DFT results

GGA-PBEsol predicts that the tetragonal MnPdP (100) surface (P4/nmm) (t_film = 3.6 Å) has a γ_surf of 1.77 J/m2.